Simulation summary

Task: estimate the PBEsol result for the (010) surface of TiMo3CN (space group Imm2) (8.5 Å film).
Answer: surface formation energy 2.27 J m⁻²

Q: What does PBE give for the rhombohedral ordered Zr0.25Ti0.75N(11-20) surface (space group No. 166) (4.6 Å slab)?
A: The computed Eg is 0.00 eV.